With r2SCAN+D3(BJ), we obtain for a free-standing 2D crystal of Ni3GaTe2 (P63/mmc) (layer count 4) a DOS near E_F (about ±0.2 eV) of 0.592 states/eV per atom.
Calculations on the (100) surface of Sn2MnTe4 (C2/m) (20.3 Å film) with DFT (PBEsol) yield a DOS near E_F (about ±0.2 eV) of 0.481 states/eV per atom, a near-E_F spin polarization of 28.77 % and a largest local magnetic moment (spin contribution) of 3.752 Bohr magnetons.
Calculations on the Y4RuCu2Zn (11-20) surface (R-3m) (t_film = 12.2 Å) with vdW-DF2 yield a DOS near E_F (about ±0.2 eV) of 0.772 states/eV per atom.
With BEEF-vdW, we obtain for the Sc2SbTe (110) surface (P4/mmm) (t_film = 14.5 Å) a DOS near E_F (about ±0.2 eV) of 0.569 states/eV per atom.
With optPBE-vdW, we obtain for a (11-20)-oriented surface of InBi (indium bismuthide) (P-6m2) (t_film = 15.4 Å) a DOS near E_F (about ±0.2 eV) of 0.450 states/eV per atom.
With DFT (PBEsol), we obtain for the (100) surface of RbK2PtO4 (I-4m2) (15.8 Å film) a DOS near E_F (about ±0.2 eV) of 1.498 states/eV per atom.
With vdW-DF3-opt2, we obtain for the (11-20) surface of Ge9C (R3m) (7.8 Å film) a DOS near E_F (about ±0.2 eV) of 0.251 states/eV per atom.
Calculations on a thin film exposing the (110) face of Mn2FeGa (thickness of about 8 Å, with substitution of the outermost Ga by Al) with hybrid DFT (HSE06) yield a DOS near E_F (about ±0.2 eV) of 0.261 states/eV per atom, a near-E_F spin polarization of -17.25 % and a largest local magnetic moment (spin contribution) of 3.936 Bohr magnetons.
With BLYP, we obtain for the MoCo2Pt (100) surface (I-4m2) (t_film = 5.5 Å) a DOS near E_F (about ±0.2 eV) of 1.626 states/eV per atom, a near-E_F spin polarization of -40.65 % and a largest local magnetic moment (spin contribution) of 1.603 Bohr magnetons.
With DFT (r2SCAN), we obtain for the (010) surface of Zr2CoSi (Pmc21) (10.6 Å film) a DOS near E_F (about ±0.2 eV) of 0.959 states/eV per atom.
Calculations on the (001) surface of U2RuC2 (I4/mmm) (18.5 Å film) with DFT (r2SCAN) yield a DOS near E_F (about ±0.2 eV) of 0.731 states/eV per atom, a near-E_F spin polarization of 78.11 % and a largest local magnetic moment (spin contribution) of 1.130 Bohr magnetons.
Calculations on the Pd5Zn (10-10) surface (P-62m) (t_film = 8.2 Å) with DFT (LDA) yield a DOS near E_F (about ±0.2 eV) of 1.668 states/eV per atom.
Calculations on the (110) surface of Mg5ZnGa4 (P4/mmm) (9.3 Å film) with hybrid DFT (HSE06) yield a DOS near E_F (about ±0.2 eV) of 0.335 states/eV per atom.
With DFT (PBEsol), we obtain for Mg2Pt4Pd2B (I4/mmm) a DOS near E_F (about ±0.2 eV) of 0.509 states/eV per atom, a Voigt–Reuss–Hill shear modulus of 64.52 GPa, a VRH-averaged elastic modulus E of 174.0 GPa, an elastic stiffness coefficient c11 of 321.9 GPa, an elastic stiffness coefficient c12 of 135.9 GPa and an elastic stiffness coefficient c13 of 141.4 GPa.
Calculations on a thin film exposing the (10-10) face of BaCu2Al (thickness ≈ 7 Å, indices referred to the ordered cell, Ag substituted for the outermost Cu) with DFT (r2SCAN) (remark: doubtful) yield a DOS near E_F (about ±0.2 eV) of 0.482 states/eV per atom.
With DFT (r2SCAN), we obtain for the Hf2ZrNbN4 (11-20) surface (R-3m) (t_film = 4.7 Å) a DOS near E_F (about ±0.2 eV) of 0.623 states/eV per atom.
Calculations on a free-standing 2D crystal of RhNbSe2Te2 (Pm) (layer count 2) with HSE06+D3(BJ) yield a DOS near E_F (about ±0.2 eV) of 0.083 states/eV per atom.
Calculations on the TiFe2Al5 (100) surface (I4/mmm) (t_film = 7.8 Å) with DFT (r2SCAN) yield a DOS near E_F (about ±0.2 eV) of 0.488 states/eV per atom, a near-E_F spin polarization of -11.51 % and a largest local magnetic moment (spin contribution) of 2.637 Bohr magnetons.
Calculations on the RhAg2F8 (100) surface (C2/m) (t_film = 9.6 Å) with DFT (PBEsol) yield a DOS near E_F (about ±0.2 eV) of 0.737 states/eV per atom, a near-E_F spin polarization of -59.66 % and a largest local magnetic moment (spin contribution) of 0.830 Bohr magnetons.
Calculations on Y5CuIn4 (P4/mmm) with vdW-DF2 yield a DOS near E_F (about ±0.2 eV) of 0.760 states/eV per atom.
Calculations on the (010) surface of Ag5Al (Cmmm) (12.1 Å film) with HISS (remark: doubtful) yield a DOS near E_F (about ±0.2 eV) of 0.241 states/eV per atom.
Calculations on the YbPdBi (110) surface (F-43m) (t_film = 4.7 Å) with BLYP yield a DOS near E_F (about ±0.2 eV) of 0.988 states/eV per atom.
Calculations on the WIr8 (001) surface (I4/mmm) (t_film = 5.8 Å) with vdW-DF3-opt1 yield a DOS near E_F (about ±0.2 eV) of 1.298 states/eV per atom.
With DFT (PBEsol), we obtain for the (100) surface of YZrAs (P4/nmm) (4.1 Å film) a DOS near E_F (about ±0.2 eV) of 1.708 states/eV per atom.
Calculations on V8Ni (I4/mmm) with DFT (r2SCAN) yield a DOS near E_F (about ±0.2 eV) of 0.970 states/eV per atom, a Voigt–Reuss–Hill shear modulus of 57.27 GPa, a VRH-averaged elastic modulus E of 156.8 GPa, an elastic stiffness coefficient c11 of 306.6 GPa, an elastic stiffness coefficient c12 of 152.4 GPa and an elastic stiffness coefficient c13 of 145.8 GPa.
Calculations on the (100) surface of V7Cr (I4/mmm) (4.2 Å film) with DFT (PBEsol) yield a DOS near E_F (about ±0.2 eV) of 1.583 states/eV per atom.
With hybrid DFT (HSE06), we obtain for the Sc2PtPd (110) surface (Fm-3m) (t_film = 6.9 Å) a DOS near E_F (about ±0.2 eV) of 0.611 states/eV per atom.
With DFT (PBEsol), we obtain for WFe2Al (P4/mmm) a DOS near E_F (about ±0.2 eV) of 0.924 states/eV per atom, a Fermi velocity averaged over the Fermi surface of 2.759 10⁵ m/s, a Voigt–Reuss–Hill shear modulus of 116.3 GPa, a VRH-averaged elastic modulus E of 301.6 GPa, an elastic stiffness coefficient c11 of 363.0 GPa and an elastic stiffness coefficient c12 of 184.5 GPa.
With OFR2, we obtain for Ti3Se4 (C2/m) a DOS near E_F (about ±0.2 eV) of 0.874 states/eV per atom.
Calculations on TiWCr2N2 (P4mm) with HSE12+SOC yield a DOS near E_F (about ±0.2 eV) of 0.301 states/eV per atom.
Calculations on the CrTi2ZrN4 (11-20) surface (R3m) (t_film = 4.6 Å) with DFT (r2SCAN) yield a DOS near E_F (about ±0.2 eV) of 0.182 states/eV per atom, a near-E_F spin polarization of -35.01 % and a largest local magnetic moment (spin contribution) of 3.265 Bohr magnetons.
Calculations on the ZrNiSi2 (001) surface (Cmcm) (t_film = 3.8 Å) with DFT (r2SCAN) yield a DOS near E_F (about ±0.2 eV) of 0.606 states/eV per atom.